Simulation summary

compound & theory & remark & log10 of the reverse rate constant in s⁻¹ at 300 °C, per site at unit coverages & reactive sticking coefficient at 300 °C (log10) \\
\hline
surface reaction AlH$_2$Cl* → AlHCl* + H* on the Al-terminated γ-TiAl(110) surface & harmonic transition-state theory on optB88-vdW//rev-vdW-DF2 & the same calculation in rev-vdW-DF2 missed its lab check on barriers & 9.1 & 0.0 \\